First-principles data

- cubic Y2O3 (Ia-3), Mn on Y's site, charge +1, spin 3/2, on the Y site with 6 O at a mean 2.28 Å, about S6 symmetry, nucleus: Mn with 6 O at 1.99 to 2.00 Å, part of the defect and with the most spin: PBEsol on HSE06 geometries (remark: not checked against measurements) nuclear quadrupole coupling constant of ⁵⁵Mn 7.97 MHz
- wurtzite GaN (P63mc), Mn dopant on a Ga site neighboring a Sn dopant on a Ga site, charge +1, spin 2, about C1 symmetry, nucleus: Mn with 4 N at 1.94 to 2.06 Å, part of the defect and with the most spin: DD-PBE0 on HSE06 geometries (remark: not checked against measurements) nuclear quadrupole coupling constant of ⁵⁵Mn 64.1 MHz